Calculated properties

As$_2$CoLaNi (P4/nmm) | DFT-r2SCAN | magnetisation 0.14 T | spin polarisation at Fermi level -36 %
LiPaRbS$_3$ (P2$_1$/m) | r2SCAN+rVV10 | nearest neighbours (Li–S) 2.41 Å | nearest neighbours (Pa–S) 2.64 Å | nearest neighbours (Rb–S) 3.40 Å
C19H16N2O4 (P1) | r2SCAN+rVV10 | calculated band gap 1.96 eV
Cu$_3$Pd$_2$Zn (C2/m) | DFT-r2SCAN | field gradient Vzz (Zn) 3.25 ×10²¹ V/m² | field gradient's asymmetry (Zn) 0.52 | quadrupole coupling size (Zn) 9.57 MHz | highest NQR line (Zn) 2.74 MHz
As$_2$EuMn$_2$ (P$\bar{3}$m1) | DFT-r2SCAN | states at the Fermi level 0.16 per eV per atom
Cu$_3$RhSb$_4$Sr$_2$ (P$\bar{4}$m2) | DFT-r2SCAN | states at the Fermi level per eV per atom of its element (Sr 4d) 0.28 | states at the Fermi level per eV per atom of its element (Rh 4d) 0.81 | states at the Fermi level per eV per atom of its element (Cu 3d) 0.097 | states at the Fermi level per eV per atom of its element (Sb 5s) 0.040 | states at the Fermi level per eV per atom of its element (Sb 5p) 0.36
Ag$_2$AlF$_7$Ni weberite | DFT-HSE06 | calculated band gap 3.94 eV
As$_2$O$_8$TlU (P$\bar{3}$m1) | r2SCAN+U | net moment 0.08 μB/atom
FeGeO (Amm2) | DFT-r2SCAN | resistivity times mean free path along worst axis 146 ×10⁻¹⁶ Ω m²
BrCeMoO$_4$ (Pc) | DFT-HSE06 | calculated least direct gap 2.71 eV
Ag$_3$F$_6$Mg (P2$_1$/c) | DFT-r2SCAN | bulk over shear modulus 4.37 | longitudinal sound speed 4.08 km/s | transverse sound speed 1.71 km/s | mean sound speed 1.93 km/s | Debye temperature 243 K | minimum lattice thermal conductivity 0.74 W/(m K)
Ag$_2$BaMg$_6$ (P4/mmm) | DFT-r2SCAN | unscreened plasma energy of free electrons 5.90 eV | least unscreened plasma energy over polarisations 4.62 eV | lowest plasmon 9.37 eV | plasmonic quality −ε1/ε2 at 633 nm 1.3 | sunlight absorbed by an opaque piece 19 % | daylight through a 10 nm film 27 %